Simulation summary

RuBaSbO₆ (space group P312, #149), neutral Baᵢ, calculated in a cell of 27 atoms; B3PW91; calculated gap between filled and empty levels: 1.644 eV; net spin moment of the cell: 7 μB; largest spin moment on one atom: 2.054 μB
Pd₆AgYO₈ (space group Pm3̄, #200), neutral Pdᵢ, calculated in a cell of 32 atoms; DFT-PBEsol; calculated gap between filled and empty levels: 0.000 eV
Sn₃CdSe₄ (space group R3̄m, #166), neutral Cuᵢ, calculated in a cell of 32 atoms; DFT-r2SCAN; calculated gap between filled and empty levels: 0.000 eV
ordered LaTa₀.₅Nb₀.₅O₄ (space group P2, #3), P_O (site 1 of 4), 6.25% P doping; DD-r2SCANH; calculated gap between filled and empty levels: 2.026 eV; net spin moment of the cell: 1 μB; largest spin moment on one atom: 0.357 μB
VSrP₂O₈ (space group C2/m, #12), neutral v_Sr, calculated in a cell of 48 atoms; DFT-HSE06; calculated gap between filled and empty levels: 1.171 eV; net spin moment of the cell: 2 μB; largest spin moment on one atom: 0.829 μB
ordered Hg₀.₅Zn₀.₅S₀.₅Te₀.₅ (space group P3m1, #156); DFT-PBEsol; calculated gap between filled and empty levels: 0.000 eV
AgGaTe2 (space group I-42d), Al substituting for Ag, 25% Al; DFT-PBEsol; calculated gap between filled and empty levels: 0.000 eV
AlIn₆Sb₇ (space group I4̄m2, #119), Ge_In (site 1 of 3), site fraction 1/12; DFT-PBEsol (remark: doubtful: it relaxed to a cell whose proportions differ from the given one's by over 8%); calculated gap between filled and empty levels: 0.000 eV
Sn₂AgAs₃ (space group Cc, #9), Ge_As (site 1 of 3), site fraction 1/18; DFT-HSE06; calculated gap between filled and empty levels: 0.000 eV
Ga₅InAsSb₅ (space group P3m1, #156); DFT-PBEsol; calculated gap between filled and empty levels: 0.000 eV
413 MAX phase AlTi₄N₃, Cu_Ti (6-fold site), 4.17% Cu doping; DFT-HSE06; calculated gap between filled and empty levels: 0.000 eV
delta′-strontium metasilicate, Ga_Si (site 1 of 2), site fraction 1/8; DSH; calculated gap between filled and empty levels: 5.125 eV; net spin moment of the cell: 1 μB; largest spin moment on one atom: 0.846 μB
polonium(IV) iodide (space group P1̄, #2), Se_I (2-fold site), site fraction 1/24; HSE06+D3(BJ); calculated gap between filled and empty levels: 1.350 eV; net spin moment of the cell: 1 μB; largest spin moment on one atom: 0.434 μB
YClBr₂ (space group C2/m, #12), Se_Br, site fraction 1/16; evGW@r2SCAN; calculated gap between filled and empty levels: 3.913 eV
ordered In₀.₅Al₀.₅As₀.₅Sb₀.₅ (space group P3m1, #156), neutral In_Al, calculated in a cell of 36 atoms; DFT-PBEsol; calculated gap between filled and empty levels: 0.000 eV
InGa5Sb6 (space group P2); TM; calculated gap between filled and empty levels: 0.159 eV
CaSnO3 (space group R-3), Zr substituting for Ca, 1 in 8; DSH; calculated gap between filled and empty levels: 3.356 eV
In7AsSb6 (space group I-4m2); DFT-HSE06; calculated gap between filled and empty levels: 0.182 eV
Fe₂HfGe (space group Fm3̄m, #225), neutral V_Ge, calculated in a cell of 32 atoms; rMS-RPBEl (remark: doubtful: the moment doesn't fit the electron count, so bands are partly filled on this k-mesh); calculated gap between filled and empty levels: 0.000 eV
Sn₂GaFe₃ (space group P6/mmm, #191), neutral V_Ga, calculated in a cell of 36 atoms; DFT-PBEsol (remark: doubtful: the moment doesn't fit the electron count, so bands are partly filled on this k-mesh); calculated gap between filled and empty levels: 0.000 eV
Pb4SSe3 (space group Cmmm), I substituting for Se (site 1 of 2), 1 in 12; DFT-HSE06; calculated gap between filled and empty levels: 0.000 eV
Ga₆PSb₅ (space group P3m1, #156), Ge_Sb (site 4 of 5), site fraction 1/15; SOGGA; calculated gap between filled and empty levels: 0.000 eV
ordered In₀.₄Ga₀.₆P₀.₂Sb₀.₈ (space group Cm, #8); DFT-HSE06; calculated gap between filled and empty levels: 0.025 eV
In₃Sc₂YSe₆ (space group C2/m, #12), Pb_In (site 1 of 2), site fraction 1/9; DFT-HSE06; calculated gap between filled and empty levels: 0.179 eV; net spin moment of the cell: 1 μB; largest spin moment on one atom: 0.298 μB
Ba₃Ge₄ (space group Cmmm, #65), neutral Geᵢ, calculated in a cell of 28 atoms; DFT-r2SCAN; calculated gap between filled and empty levels: 0.000 eV
InGa3N2As2 (space group R3m); DFT-HSE06; calculated gap between filled and empty levels: 0.000 eV
Al₄Y₄O₁₁ (space group Pm, #6), Ca_Y (site 1 of 4), site fraction 1/8; DFT-PBEsol; calculated gap between filled and empty levels: 0.000 eV
Hg₂CdSe₂Te (space group Cm, #8), Sb_Te, site fraction 1/6; DFT-PBEsol; calculated gap between filled and empty levels: 0.000 eV
niobium diarsenide (space group C2/m, #12), Al_As (8-fold site), site fraction 1/24; DFT-HSE06; calculated gap between filled and empty levels: 0.000 eV
V₅Cs₂O₁₃ (space group I4mm, #107); HSE12s; calculated gap between filled and empty levels: 2.994 eV; largest spin moment on one atom: 0.761 μB
SnWMoS6, neutral Sn-on-S antisite (next to 2 Mo and 1 W) in a sheet, 27-atom cell; DFT-PBEsol; calculated gap between filled and empty levels: 0.000 eV
ordered In₀.₈₇₅Ga₀.₁₂₅Se₀.₅S₀.₅ (space group P1, #1), Sb_Se (site 1 of 4), site fraction 1/8; rVV10; calculated gap between filled and empty levels: 0.000 eV